bare (111) surface of Cu$_{2}$O, ordered monolayer of the phosphonic acid C11H25O3P (R-PO(OH)2 → RPO3H* + H*, R = undecyl, H* on a surface anion), molecules packed at 4.84 per nm², 3 to a cell; r2SCAN+rVV10 on rev-vdW-DF2 geometries (remark: not checked against measurements; a non-stoichiometric surface may be more stable; not every molecule is bonded to the surface; protons moved, so the layer isn't quite the equation's product; includes a rearrangement of the surface); average reaction energy per adsorbate (uncoated surface and gas as reference, negative = favourable): -2.94 eV
a-In$_{2}$O$_{3}$, O atom (of a hydroxyl; neighbours In at 2.16 Å (which has 5 O), In at 2.33 Å (5 O), In at 2.34 Å (6 O); H at 0.967 Å; 0.97 Å from the defect) at interstitial H (charge +1; as a hydroxyl; nearest metals In at 2.7 Å, In at 2.7 Å, In at 2.7 Å, In at 2.8 Å and In at 2.9 Å), broadened by 1 eV, energy scale aligned to the experimental peak of ZnO; r2SCAN with a full core hole (remark: not checked against measurements; a learned potential made the glass); cross section at the 1st of 2 maxima in the O K-edge NEXAFS spectrum: 1.23 Mb; peak absorption cross section at the oxygen K edge (2nd peak out of 2): 0.95 Mb
the gas-phase ligand exchange Ta(CH3)3Cl2 + SiH2Cl2 → Ta(CH3)2Cl3 + SiH2ClCH3; transition-state theory with Eckart tunneling on PBE0-D3(BJ)//ωB97X-D3(BJ) (remark: not checked against measurements); log10 k at 100 °C (high-pressure limit, k in cm³ molecule⁻¹ s⁻¹): -34.6; log10 k at 200 °C (high-pressure limit, k in cm³ molecule⁻¹ s⁻¹): -30.6; log10 k at 300 °C (high-pressure limit, k in cm³ molecule⁻¹ s⁻¹): -27.9; log10 k at 400 °C (high-pressure limit, k in cm³ molecule⁻¹ s⁻¹): -25.9
a-InGaZnO (In:Ga:Zn = 3:1:1), In atom (bonded to 5 O; 3.15 Å from the defect) at interstitial H (charge +1; as a hydroxyl; nearest metals In at 2.6 Å, In at 2.6 Å, In at 2.8 Å, In at 2.9 Å and In at 3.1 Å); r2SCAN (remark: such values missed their lab check, which had only other elements; a learned potential made the glass); ¹¹⁵In C_Q: -312 MHz; asymmetry parameter of the nuclear quadrupole interaction: 0.46
monoclinic ordered Hf$_{0.5}$Zr$_{0.5}$O$_{2}$ in Pc, carbon replacing oxygen, polar orthorhombic phase, Hf and Zr in alternate (001) planes, charge +2, at a 4-fold site of O, C1 symmetry, local vibrational mode: the highest of 2, mainly a stretch of O-C; r2SCAN; proportion of the vibrational mode's kinetic energy localised on the carbon of the defect: 0.56; fractional contribution to the kinetic energy of the mode from one oxygen atom located 1.47 Å from the defect carbon: 0.35; fractional contribution to the kinetic energy of the mode from one oxygen atom located 1.50 Å from the defect carbon: 0.04
gas-phase reaction Si(NMe2)3(OtBu) → Si(NMe2)3(OH) + Me2C=CH2; CCSD(T)//PBE0-D3(BJ) (remark: not checked against measurements); ΔH(298 K) of reaction: 60.2 kJ/mol
gaseous SnCl3(SMe), name: trichloro(methanethiolato)tin; ωB97M-V without VV10//ωB97X-D3(BJ); permanent electric dipole moment: 2.58 D
TS2 for H$_{3}$PO$_{4}$-assisted Si–N hydrolysis of Si(CH$_{3}$)(OH)$_{2}$-NHSiH$_{3}$ (SiCN cluster model) in water, 3 further explicit waters, etchant at 1 mol/L, associative path; at this point: Si-N breaks and H transfer; B3LYP-D4/C-PCM; Si–N(leaving group) distance: 2.373 Å; imaginary frequency magnitude: 124 cm-1
Al$_{2}$O$_{3}$(0001) (α phase, clean surface), ordered monolayer of the carboxylic acid C13H10O2 (R-COOH → RCOO* + H*, R = biphenyl-4-yl, H* on a surface anion), molecules packed at 5.11 per nm², 2 to a cell; BEEF-vdW on rev-vdW-DF2 geometries (remark: not checked against measurements); average reaction energy per adsorbate (uncoated surface and gas as reference, negative = favourable): -2.26 eV
a-Si$_{3}$N$_{4}$ with an areal density of 4.3 per nm² for NH$_{2}$ and 4.3 per nm² for NH, tricarbonyl(cycloheptatriene)molybdenum adsorbed, 1.16 nm² of surface per supercell; transition-state theory on optB88-vdW//r2SCAN+rVV10 (remark: not checked against measurements; one patch of a glass that a learned potential made; the slab has a lower form); Arrhenius parameter E$_{a}$ of molecular desorption at 250 °C: 0.89 eV; common logarithm of k$_{des}$ in s⁻¹ for the molecularly adsorbed species leaving intact at 150 °C: 7.2; common logarithm of k$_{des}$ in s⁻¹ for the molecularly adsorbed species leaving intact at 250 °C: 9.2; common logarithm of k$_{des}$ in s⁻¹ for the molecularly adsorbed species leaving intact at 350 °C: 10.6; common logarithm of k$_{des}$ in s⁻¹ for the molecularly adsorbed species leaving intact at 450 °C: 11.5
4H-SiC (P63mc) with Ga on 1.56% of the Si sites (7.6×10²⁰ cm⁻³), periodic array of neutral dopants, site beside 4 C (hexagonal), at the undoped r2SCAN lattice, site symmetry 3m, no spin-orbit coupling; LAK on r2SCAN geometries (remark: not checked against measurements; another form is close in energy, and other methods may prefer it); doping-induced valence band edge shift (aligned at the host cores): 0.106 eV; spectral weight P$_{Km}$(k) of the valence band edge state: 83 %; Ga-projected weight of the valence-band edge: 3.9 %; shift of the conduction band minimum on doping, referenced to the host atomic cores: 0.054 eV; remaining spectral weight at the bottom of the conduction band: 99 %; fraction of the conduction band edge state on gallium: 0.5 %
interstitial N at the asymmetric 52.2° grain boundary (3 -4 0)/(2 -11 10) (Σ75) in fcc Cu, site ranked 30 of 90 from the most stable by a learned potential, 1.04 solute atoms per nm²; PBEsol + Landauer transport (remark: the same calculation in r2SCAN missed its lab check on pure metals' clean boundaries); excess specific resistance relative to the clean boundary: 0.12 fΩ m²; specific resistance: 0.315 fΩ m²; mean probability of electron backscattering at the interface: 26.9 %; Landauer G/A: 0.8542 ×10¹⁵ S/m²